Computed values

V2GaC (P63/mmc), Fe substituting for V, 25% Fe
functional: DFT (LDA)
DOS near EF (about ±0.4 eV): 0.721 states/eV per atom
total spin magnetic moment of the cell: 0.000 μB
largest single-site spin moment (m_max): 0.000 μB

B1 Ca1 Ni3 Pd1 (P6/mmm), Ga_B, 1 of 6 replaced
functional: vdW-DF3-opt2
DOS near EF (about ±0.4 eV): 0.582 states/eV per atom